DFT results

Task: estimate the r2SCAN+U result for NiAlTeO6 in P1, no. 1.
Answer: elastic shear modulus 84 GPa and Young's modulus 205 GPa

Q: What does DFT-HSE06 give for HgAu2SiS4 in I-42m, no. 121?
A: The calculated VBM–CBM gap is 0.7 eV.

Q: What does a photovoltaic cell's simulation (drift-diffusion from r2SCAN+rVV10 and HSE06, with an input set by hand) give for Bi3In2Se7I in Pnma, no. 62 (light: 638, lifetime: 1, gap: HSE06, bands: semilocal, shift: 0.39) (remark: with an input set by hand)?
A: The power conversion efficiency under 638 nm laser illumination is 10.7 %, the open-circuit voltage (V_OC) at a laser wavelength of 638 nm is 1.23 V, the short-circuit responsivity under a 638 nm laser is 145 mA/W and the fill factor under 638 nm laser illumination is 60 %.

Task: estimate the a photovoltaic cell's simulation (drift-diffusion, with HSE06's gap and AMSET on r2SCAN's bands) result for Er3GaS6 in Cmc2_1, no. 36.
Answer: power conversion efficiency under 450 nm laser illumination 0.00 %

Task: estimate the DFT-r2SCAN result for lacunar spinel GeV4S8.
Answer: E(lowest non-altermagnetic order) − E(lowest altermagnetic order) -9.8 meV per magnetic atom

Q: What does r2SCAN+U give for Cs3Mn3V4O16 in P-1?
A: The K_0 is 38 GPa.

Task: estimate the r2SCAN+U result for alpha-MnB2O4.
Answer: V/N 8 Å^3/atom

Q: What does r2SCAN+U give for Cu3Nb2O8 in P-1?
A: The elastic shear modulus is 55 GPa and the Young's modulus is 143 GPa.

Task: estimate the DFT-r2SCAN result for the (120) surface of TiV5 in P-1.
Answer: electron work function 4.2 eV

Task: estimate the DFT-r2SCAN result for MnPd5 in Cmmm.
Answer: K_0 170 GPa

Q: What does AMSET (on r2SCAN's bands) give for SmHO in P4/nmm, no. 129 (light: 405, lifetime: 1, gap: HSE06, bands: semilocal)?
A: The electron mobility (μ_e) of the cell's absorber is 137.0 cm²/Vs and the hole mobility (μ_h) of the cell's absorber is 106.3 cm²/Vs.

Task: estimate the DFT-r2SCAN result for Zr3TiPb2N2 in P3m1, no. 156.
Answer: calculated VBM–CBM gap 0.0 eV

Task: estimate the r2SCAN+rVV10 result for a Li2TeS3(100) slab in P2_1/c, no. 14.
Answer: surface energy per unit area 0.3 J m⁻²

Q: What does DFT-r2SCAN give for Fe9Ga7O24 in P1?
A: The K_0 is 191 GPa.

Q: What does the RPA on formation and cohesion (on r2SCAN's orbitals) give for layered LCO in R-3m, no. 166?
A: The atomisation energy per atom within the random phase approximation (RPA) is 4.33 eV atom⁻¹.

Task: estimate the DFT-r2SCAN result for BaVO3 in Pm-3m, no. 221.
Answer: elastic shear modulus 109 GPa and Young's modulus 274 GPa

Q: What does DFT-r2SCAN give for Mn2CoGe in Imm2, no. 44?
A: The K_0 is 114 GPa.

Q: What does r2SCAN+U give for a Ti3GeO8(111) slab in C222, no. 21?
A: The surface energy per unit area is 0.9 J m⁻².

Task: estimate the DFT-HSE06 result for Mg3Ni3MnO8 in R-3m, no. 166.
Answer: V/N 10 Å^3/atom

Task: estimate the DD-r2SCANH with spin-orbit coupling result for Cu2BeSnSe4 in I-4, no. 82.
Answer: DD-r2SCANH minimum direct gap minus fundamental gap 0.00 eV

Task: estimate the DFT-r2SCAN result for a NdNi2Bi2(102) slab in P4/nmm, no. 129 (no spin) (remark: perhaps lowered by a distortion).
Answer: surface energy per unit area 0.7 J m⁻²

Task: estimate the DFT-r2SCAN result for PbSiO4 in I-4, no. 82.
Answer: formation enthalpy -1.8 eV atom⁻¹

Task: estimate the DFT-r2SCAN result for Ti3V in Fm-3m, no. 225.
Answer: mass per unit volume 4.79 g/cm^3, energy relative to competing phases -6 meV atom⁻¹, cohesive energy per atom 4.69 eV atom⁻¹ and total DOS at the Fermi energy 0.90 per eV per atom

Task: estimate the DFT-r2SCAN result for CaF2-type platinum dialuminide.
Answer: total magnetic moment per atom 0.0 μ_B/atom